We ran r2SCAN on NaMgMn$_{2}$GeAs (P4mm, no. 99) and found that its net magnetization is 0.0 μB/atom.

We ran r2SCAN on V$_{3}$AlB$_{8}$ (P$\bar{6}$m2, no. 187) and found that its formation enthalpy is -0.5 eV per atom.

When V$_{2}$FeB$_{2}$ (P4/mbm, no. 127) is calculated with r2SCAN, the formation enthalpy is -0.7 eV per atom.

We ran r2SCAN on Sm$_{3}$Pd$_{8}$Sb$_{4}$ (Fm$\bar{3}$m, no. 225) and found that its volume is 20 A^3/atom.

When chalcopyrite cadmium silicon arsenide (I$\bar{4}$2d, no. 122) is calculated with HSE06, the computed lowest direct bandgap is 1.51 eV. As measured, CdSiAs2 (I-42d) has a band gap of 1.55 eV (chalcopyrite).

We ran G₀W₀@r²SCAN on Ge$_{5}$AsTe$_{4}$ (I4/mmm, no. 139) and found that its τ$_{e}$ at 2 eV (G₀W₀) is 18.4 fs, its G₀W₀ IMFP for 2 eV electrons is 21.6 nm, its G₀W₀ IMFP for 5 eV electrons is 2.7 nm, its G0W0 quasiparticle lifetime of holes 2 eV below the Fermi level is 9.7 fs and its hole λ$_{inel}$ (2 eV, G₀W₀) is 9.0 nm.

We ran r²SCAN+D4 on Al$_{4}$V$_{2}$O$_{11}$ (P$\bar{1}$, no. 2) and found that its volume is 14 A^3/atom.

When the (011) surface of LiNiAsO4 (P2/c) is calculated with r²SCAN+U, the surface formation energy is 0.6 J m⁻².

When Lu$_{2}$IBr$_{5}$ (Fdd2, no. 43) is calculated with DD-r²SCANH with spin-orbit coupling, the bandgap difference (lowest direct − fundamental, DD-r2SCANH) is 0.00 eV.

When lithium strontium phosphate (P31c, no. 159) is calculated with r²SCAN, of the electrons alone, at long wavelengths, the refractive index anisotropy (Δn) is 0.007 and the refractive index is 1.621.

When the (41$\bar{1}$) face of Pb$_{6}$ZrO$_{8}$ (P2$_{1}$/c, no. 14) is calculated with r2SCAN, the surface formation energy is 0.6 J m⁻².

We ran r2SCAN on PaUTi (P$\bar{6}$m2, no. 187) and found that its formation enthalpy is 0.0 eV per atom.

We ran r2SCAN on Mg$_{2}$GaTi$_{9}$N$_{12}$ (P$\bar{3}$m1, no. 164) and found that its energy width ΔE of the transparent range above the lowest plasmon resonance is 0.00 eV, its energy width of the hyperbolic regime is 0.00 eV, its metric chroma (C*) is 21, its L* value is 48, its a* value is 16 and its b* (yellowness/blueness) is -14.

We ran HSE06 on PbHf(BO$_{3}$)$_{2}$ (R$\bar{3}$, no. 148) and found that its computed lowest direct bandgap is 5.77 eV and its computed energy gap including spin-orbit interaction is 4.98 eV.

When the (001) face of Pt$_{5}$AlTe$_{2}$ (I4/mmm, no. 139) is calculated with r²SCAN+D4, the surface formation energy is 0.2 J m⁻².

When β-copper aluminum oxide is calculated with Boltzmann equation in r²SCAN, the mean relative phonon linewidth at 300 K (BTE, r2SCAN) is 11.33 %.

When Li$_{2}$HgSiSe$_{4}$ (P$\bar{4}$2m, no. 111) (carriers: holes, per-atom: 0.05) is calculated with r2SCAN, the superconducting critical temperature T$_{c}$ at a hole concentration of 0.05 per atom in r2SCAN is 1.4 K, the anisotropic T$_{c}$ at a doping of 0.05 holes per atom (r2SCAN) is 1.6 K, the e-ph coupling parameter for 0.05 doped holes per atom using the r²SCAN functional is 0.53 and the r2SCAN logarithmically averaged phonon energy ħω_log at a doping of 0.05 holes per atom is 10.0 meV.

We ran r²SCAN+rVV10 on NaCuAl$_{2}$Te$_{4}$ (I$\bar{4}$2m, no. 121) and found that its formation enthalpy is -0.5 eV per atom.

We ran Boltzmann transport at a constant relaxation time (r²SCAN's bands fitted to HSE06's, with spin-orbit coupling) on K$_{2}$SbAsS$_{4}$ (Pc, no. 7) (temperature: 600, bands: hse06, doping: 21) and found that its CRTA Seebeck coefficient α at a p-type doping level of 10²¹ cm⁻³ and 600 K is 130 μV/K, its conductivity effective mass m*$_{c}$ at 600 K for a hole concentration of 10²¹ cm⁻³ is 3.23 mₑ, its Fermi surface complexity factor at a hole concentration of 10²¹ cm⁻³ and 600 K is 0.7, its maximum p-type power factor at 600 K (τ = 10 fs) is 14.8 μW/(cm K²), its best-axis power factor S²σ at optimal hole doping at 600 K for a relaxation time of 10 fs is 42.8 μW/(cm K²) and its ratio of the maximum p-type power factor along the best axis to the worst-axis power factor at the same carrier concentration and 600 K is 81.9.

When CaBe$_{2}$P$_{2}$ (P$\bar{3}$m1, no. 164) (temperature: 300) is calculated with Boltzmann equation in PET-MAD, on a structure that the potential relaxed and DFT didn't, the proportion of lattice thermal conductivity due to interband phonon tunnelling at 300 K (Boltzmann transport, machine-learned interatomic potential) is 0.48 %, the relative contribution of four-phonon processes to the scattering of heat-carrying modes at 300 K, from the Boltzmann transport equation with a machine-learned potential is 5.5 %, the MFP below which phonons contribute 50% of κ$_{lat}$ at 300 K (ML potential, BTE) is 34.6 nm, the lattice thermal conductivity along the a axis at 300 K from the Boltzmann transport equation with a machine learning interatomic potential is 25.39 W m⁻¹ K⁻¹, the MLIP-based phonon thermal conductivity in the b direction at 300 K from Boltzmann transport theory is 25.39 W m⁻¹ K⁻¹ and the phonon thermal conductivity along the c axis at 300 K from the BTE with an ML potential is 17.52 W m⁻¹ K⁻¹.

We ran r²SCAN+U on Sm$_{7}$Mo$_{7}$O$_{30}$ (P$\bar{1}$, no. 2) and found that its formation enthalpy is -2.8 eV per atom.

We ran HSE06 on silicon ditelluride (Pna2$_{1}$, no. 33) and found that its computed E$_{gap}$ is 1.8 eV.

When Be$_{2}$InGa$_{3}$Sn$_{2}$As$_{8}$ (P$\bar{4}$, no. 81) is calculated with r2SCAN, the volume is 23 A^3/atom.

When downeyite (selenium dioxide) is calculated with HSE06, the computed lowest direct bandgap is 5.34 eV and the computed energy gap including spin-orbit interaction is 5.05 eV.

We ran r2SCAN on Ca$_{9}$Pd (P$\bar{3}$m1, no. 164) and found that its net magnetization is 0.1 μB/atom.

When chromium dioxide (Pbcn, no. 60) is calculated with r2SCAN, the net magnetization is 0.7 μB/atom. When CrO2 (P42/mnm) is measured, the saturation moment per atom is 0.67 μB (approximate).

We ran r2SCAN on Ta$_{9}$Fe$_{21}$Al$_{10}$ (P4/m, no. 83) (remark: the magnetic order is undecided) and found that its maximum on-site magnetic moment is 2.82 μB, its μ_0M_s is 0.07 T, its absolute DOS spin polarization at E$_{F}$ is 100 % and its lowest energy among non-FM spin configurations, referenced to FM is 1 meV per magnetic atom.

When La$_{4}$Ti$_{2}$W$_{7}$O$_{27}$ (P321, no. 150) is calculated with r2SCAN, the formation enthalpy is -2.8 eV per atom.

When Mg3Mo5Rh4 (P4/mmm) is calculated with r2SCAN, the K$_{0}$ is 177 GPa.

We ran HSE06 on SrPdO$_{3}$ (Pnma, no. 62) (carriers: electrons) and found that its m$_{e}$* (HSE06, lightest direction) is 0.74 mₑ, its HSE06 electron effective mass along the heaviest direction is 0.88 mₑ, its assured m*$_{DOS}$,e (HSE06) is 2.24 mₑ, its n-type Fermi surface complexity factor N$_{v}$*K* from HSE06 is 9.6, its assured electron Fermi-surface complexity factor N$_{v}$*K* at the HSE06 level is 4.5 and its HSE06 minimum direct CB1–CB2 splitting near the CBM is 0.00 eV.

When Zr3GeO8 (I-42m) is calculated with r2SCAN, the net magnetization is 0.0 μB/atom.

When Li$_{3}$MgPt$_{4}$Te$_{4}$ (P$\bar{4}$3m, no. 215) is calculated with r²SCAN+rVV10, for the best-conducting or the mean polarisation (remark: above a zero of ε1 at 1.95 eV that is too damped to count), the first plasmon energy E$_{p}$ (best-conducting or mean polarisation) is 15.06 eV.